La8CO4N3 (space group R-3m)
functional: r2SCAN
formation energy per atom: -2.20 eV atom⁻¹

cubic YTh3P4 (space group Pm-3m, #221)
functional: r2SCAN
formation energy per atom: -1.77 eV atom⁻¹